DFT results

r²SCAN gives Y3Sc3RhPbSi [P-6] (-3.6% biaxial strain in the (0001) plane, other dimensions held) an average nearest-neighbor distance ⟨d<sub>NN</sub>⟩ of 2.867 Å, a minimum distance from Sc to its nearest neighbors of 2.745 Å and a maximum distance from Sc to its first-shell neighbors of 3.495 Å.
r²SCAN gives RbNbCl6 [C2/m] (on the lattice of RbVCl6) an average nearest-neighbor distance ⟨d<sub>NN</sub>⟩ of 2.489 Å and a ⟨d<sub>NN</sub>⟩ (Nb site, 6-fold coordination) of 2.359 Å.